hexagonal FeGa2Al6 (No. 189) was studied in r2SCAN+SOC, where its electronic DOS in a window of about ±0.2 eV centered on the Fermi energy equals 0.261 states/eV per atom, its largest on-site spin moment equals 0.788 μB and its magnitude of the largest atomic orbital magnetic moment equals 0.015 μB.
tetragonal Sc5GeTe4(1 0 0) surface (No. 87) (13.7 Å thick film) was studied in r2SCAN+D3(BJ)-ATM+SOC, where its electronic DOS in a window of about ±0.2 eV centered on the Fermi energy equals 0.674 states/eV per atom.
The (100) surface of ScZrBi (P4/nmm) (10.6 Å film) was studied in HSE, where its electronic DOS in a window of about ±0.2 eV centered on the Fermi energy equals 0.788 states/eV per atom.
Within optB86b-vdW, tetragonal CuAl2Se4(1 0 1) surface (No. 121) (14.3 Å thick film) is found to have an electronic DOS in a window of about ±0.2 eV centered on the Fermi energy of 0.713 states/eV per atom.
Within GGA-PBEsol, monoclinic PdNi4 (No. 12) is found to have an electronic DOS in a window of about ±0.2 eV centered on the Fermi energy of 1.656 states/eV per atom, a spin polarization around the Fermi energy of -80.15 % and a largest on-site spin moment of 0.673 μB.
Within DFT-LDA, orthorhombic ZrPdIn2(0 0 1) surface (No. 63) (13.9 Å thick film) is found to have an electronic DOS in a window of about ±0.2 eV centered on the Fermi energy of 0.631 states/eV per atom.
tetragonal ScZrInGa(1 1 0) surface (No. 99) (6.5 Å thick film) was studied in TASK (remark: doubtful), where its electronic DOS in a window of about ±0.2 eV centered on the Fermi energy equals 0.733 states/eV per atom.
Within r2SCAN+D3(BJ)-ATM, tetragonal Ca5Pd4Ag(1 1 0) surface (No. 123) (9.9 Å thick film) is found to have an electronic DOS in a window of about ±0.2 eV centered on the Fermi energy of 0.334 states/eV per atom.
CaCu2Al2 (P4/nmm) was studied in GGA-PBEsol (remark: doubtful), where its electronic DOS in a window of about ±0.2 eV centered on the Fermi energy equals 0.443 states/eV per atom.
Within GGA-PBEsol, orthorhombic Ca2Pd2Cu(1 0 0) surface (No. 71) (8.5 Å thick film) is found to have an electronic DOS in a window of about ±0.2 eV centered on the Fermi energy of 0.327 states/eV per atom.
Within r²SCAN, tetragonal Cu2InFeSe4(1 0 0) surface (No. 121) (11.3 Å thick film) is found to have an electronic DOS in a window of about ±0.2 eV centered on the Fermi energy of 0.303 states/eV per atom, a spin polarization around the Fermi energy of 90.81 % and a largest on-site spin moment of 3.575 μB.
tetragonal V4Ru4Ni5(1 0 0) surface (No. 87) (4.6 Å thick film) was studied in DFT-LDA, where its electronic DOS in a window of about ±0.2 eV centered on the Fermi energy equals 1.028 states/eV per atom.